Simulation summary

1. dissociation of adsorbed CCHCHC(C)C to adsorbed CCHCHCC and C on the Ir(211) surface with atomic oxygen preadsorbed at a coverage of 3.7 nm⁻², 1.09 nm² surface supercell: RPBE//rev-vdW-DF2 (remark: the layer rearranges into a higher form than its reference, and a lower one may exist) activation barrier from the adsorbed reactant 1.42 eV, reverse activation barrier from the separately adsorbed products 1.71 eV, energy of the transition state less that on the clean surface, both relative to the gas 1.65 eV